DFT results

Task: estimate the r2SCAN+rVV10 result for Tl$_2$USnS$_4$ (#10).
Answer: largest local spin moment inside an integration sphere 1.92 μB